Computed values

Crystal & Symmetry & Method & Remark & Lattice thermal conductivity along a at 300 K by the Boltzmann equation in r2SCAN+U [W/(m K)] & Lattice thermal conductivity along b at 300 K by the Boltzmann equation in r2SCAN+U [W/(m K)] & Lattice thermal conductivity along c at 300 K by the Boltzmann equation in r2SCAN+U [W/(m K)] & Lattice thermal conductivity in its best direction at 300 K by the Boltzmann equation in r2SCAN+U [W/(m K)] & Mean lattice thermal conductivity with one isotope of each element at 300 K by the Boltzmann equation in r2SCAN+U [W/(m K)] \\
\hline
CuV5O12 & C2 & r2SCAN+U & without scattering by spins & 1.17 & 1.20 & 1.72 & 1.72 & 1.33 \\